DFT results

With DFT (r2SCAN), we obtain for HfTa2TiN2 (space group Pm) an electrical resistivity at 300 K of 29.3 μΩ cm.